Calculations on an In atom (neighbours O at 2.05, 2.05, 2.09, 2.13 and 2.46 Å; nearest metal In at 3.28 Å; 4.41 Å from the defect) at interstitial H (charge 0; as H on metal; nearest metals Zn at 1.8 Å, In at 2.2 Å, In at 3.0 Å, Zn at 3.1 Å and Zn at 3.3 Å) in low-density amorphous structure of InGaZnO4 at 5.53 grams per cubic centimetre with LAK on r2SCAN geometries (remark: a learned potential made the glass; the structure isn't a minimum in HSE06; the isotropic part lacks core polarization; this form is never the stable one in HSE06) yield an isotropic ¹¹⁵In hyperfine coupling of -78.1 MHz, a principal ¹¹⁵In hyperfine value (smallest in size) of -72.5 MHz, a principal ¹¹⁵In hyperfine value (middle in size) of -80.1 MHz and a principal ¹¹⁵In hyperfine value (largest in size) of -81.7 MHz. Calculations on the reaction MoOF4 → MoOF3* + F* on Ru (0001), bare (1.01 nm² surface unit cell, gas-phase pressure of 10 Pa) with transition-state theory on r2SCAN+rVV10 (remark: this method missed its lab check on sticking probabilities; a higher saddle may lie on the way) yield a log10 of the reverse rate constant in s⁻¹ (250 °C) of 8.8.